Computed values

1. Ta4Ti2C3 in P31m: SevenNet-l3i5 (machine-learned potential) (remark: doubtful: the cell is unstable against strain in DFT) shear modulus (VRH average) 85.75 GPa, VRH Young's modulus 225.9 GPa, C11 326.7 GPa, C12 119.9 GPa, C13 147.3 GPa, C33 379.3 GPa